{"compound": "NaAgZnCdIn2S6", "space_group": "Pm, No. 6", "method": "HSE06", "remark": "doubtful: it includes the strain energy of another functional's geometry", "enthalpy of mixing ΔH_mix from the Pm end members NaAgCd2In2S6 and NaAgZn2In2S6 [meV per atom]": 0.342}